Simulation summary

| Compound | Symmetry | Case | Method | Remark | Result |
|---|---|---|---|---|---|
| hydroxylated rutile SnO2(110), with 4.7 terminal OH and 4.7 bridging OH per nm² | - | reaction O-H* + Hf(NMe2)4 → O-Hf(NMe2)3* + HNMe2 (first ligand exchange), 1.29 nm² cell | r2SCAN+rVV10 | charge probably enters the slab's conduction band, so it's sensitive to the k-mesh and method; sensitive to the slab's thickness | ZPE(separated products) − ZPE(separated reactants) 0.01 eV |
| 4H-carborundum | - | sulfur–fluorine complex (S_C–F_i), lowest-energy configuration for each charge state | r2SCAN meta-GGA | not checked against measurements | relaxation volume at charge +1, Fermi level at the top of the valence band 17.7 Å^3; ΔV_rel (q = +1, E_F = E_C) 18.1 Å^3; gradient of formation energy against tensile biaxial strain, (001) plane, charge +1, p-type limit (E_F at VBM) -476 meV/%; strain derivative of the defect formation energy for uniaxial stress along [100] (tensile strain positive), charge state +1, E_F at the VBM, minimum over defect orientations -191 meV/%; max ∂E_form/∂ε for [100] uniaxial stress, tension positive, maximum taken over orientations, charge state q = +1, ε_F = VBM -189 meV/% |
| a-Y2Si2O7 | - | one triplet O2 molecule, site of lowest insertion energy in one supercell, nearest atom of the unperturbed glass 2.44 Å from its center, tightest contact O–Y 2.51 Å | r2SCAN+rVV10 | not checked against measurements; a learned potential made the glass; the search can miss sites where the gas takes an electron or reacts | incorporation energy E_inc (free-gas reference, negative means bound) 0.19 eV; ΔZPE of dissolution 0.06 eV |
| β-PbF2(111) slab | - | reaction Pb(C2H5)* + F* + C2H6(g) → Pb(C2H5)2* + HF(g) at a top Pb atom (originally bonded to 7 F), A = 1.35 nm² per surface cell | rev-vdW-DF2//r2SCAN+rVV10 | not checked against measurements; a state may be metastable; includes a rearrangement of the surface; may include a rearrangement of the surface | reaction energy of ligand uptake 2.04 eV |
| aluminium antimonide (AlSb) | F-43m, no. 216 | PKA on the Sb sublattice, PKA coordinated by 4 Al, 144-atom supercell, 0 K, recoil direction [0.32 -0.48 1], 26° from the direction to a bonded neighbor, impact parameter 1.2 Å with the Al atom 2.4 Å ahead, single trajectory, PKA energy 14.3 eV | HSE06 on r2SCAN geometries | not checked against measurements | stored energy E_stored of the displacement damage after structural relaxation 4.93 eV |
| bare (010) surface of NiSi (space group Pnma, b < a and b < c) | - | Cl atom (in Cl4W; bonded to W, and to Si of the surface) of reacted WCl5 (split into Cl4W (on Ni and Si) and Cl (on Si)), adsorption density 0.89 nm⁻² | PBEsol ΔSCF on r2SCAN+rVV10 geometries | its lab check passed, but had no case like this; the thin slab distorts; the surface is metastable, as it has a lower form; other products may be lower | Cl 2p3/2 BE (vs. E_F, one-point calibration to experiment) 199.17 eV |
| Al4Sb3As | P-43m, no. 215 | phosphorus-for-antimony substitution (P_Sb), alloy with ordered site occupancies | r2SCAN+rVV10 with HSE06 band edges | - | only stable charge state q 0.00 e |
| aluminium (Al) | Fm-3m, no. 225 | helium at an interstitial site (He_i), another low-energy configuration, He with 4 neighboring Al, 1.72 Å from the closest Al site of the perfect crystal | r2SCAN meta-GGA | - | lowest of the three local vibrational mode energies of He (host atoms fixed) 40 meV; ħω_2 of He in the frozen host (ω_1 ≤ ω_2 ≤ ω_3) 40 meV; energy of the highest of the three local vibrational modes of He in a frozen host lattice 40 meV |
| wurtzite gallium(III) nitride | - | aluminum–aluminum complex (Al_Ga–Al_Ga), in the q = 0 charge state | r2SCAN meta-GGA | such values missed their lab check, which had only other elements | initial-state Ga 2p core-level binding-energy shift relative to the perfect crystal, averaged over 4 atoms 2.7 Å from the defect center 0.03 eV; initial-state shift in Ga 2p core-electron binding energy (ΔCEBE) from its perfect-crystal value, for a single atom 4.0 Å from the defect center 0.01 eV; initial-state Ga 2p core-level binding-energy shift relative to the perfect crystal, averaged over 2 atoms 4.6 Å from the defect center 0.02 eV |
| amorphous mixed oxide of indium, gallium and zinc in the atomic proportions 1:4:1 | - | O atom (bonded to 3 Ga; 2.85 Å from the defect) at interstitial H (charge +1; as a hydroxyl; nearest metals Ga at 2.5 Å, Ga at 2.6 Å, Ga at 2.6 Å, Ga at 3.1 Å and Ga at 3.2 Å) | r2SCAN meta-GGA | not checked against measurements; a learned potential made the glass; without the cell's charged background, about 0.2 eV higher per unit of positive charge; with the core hole its sign may differ | initial-state chemical shift of the O 1s binding energy from its mean in the defect-free film 0.10 eV; initial-state ΔBE(O 1s) vs. the same atom without the defect 0.02 eV |
| clean (10-10) surface of AlN | - | surface Al atom (bonded to 3 N, and to N of the adsorbate; 0.1 Å below the adsorbate-free surface's top heavy atom; one of 2 alike) beside intact adsorbed N2H4, adsorption density 1.08 nm⁻² | r2SCAN+rVV10 | - | smallest bond length d(Al–N) 1.79 Å; length of the longest aluminum–nitrogen bond 1.89 Å; length of the Al-N bond to the adsorbed species 2.08 Å |
| Hf(OH)3-OHf(OH)3 + H2C2O4 Hf-O bond-cleavage step in water, on a cluster model of HfO2 | - | 3 added explicit waters, c(etchant) = 1 mol/L, via initial addition of the new group to the metal | PBE0-D3(BJ)/SMD//B3LYP-D4 | this method missed its lab check; includes the metal's uptake of water; the metal may hold too few waters; forms with a further bridge, which can be much lower, were left out | ΔG(INT1) at 25 °C relative to separated reactants (scissile bond intact, incoming non-water ligand coordinated to the metal) -129.1 kJ mol⁻¹; Gibbs energy of the Hf–O bond-forming transition state (TS2) at 25 °C measured from the reactants at infinite separation -100.0 kJ mol⁻¹; free energy of intermediate 2, with the bond unbroken and a new non-aqua ligand on the metal centre, relative to the isolated reactants at 25 °C -156.8 kJ mol⁻¹; ΔG(separated reactants → Hf-O cleavage TS3) at 25 °C -103.1 kJ mol⁻¹; ΔG of the product complex vs. separated reactants (25 °C) -141.0 kJ mol⁻¹ |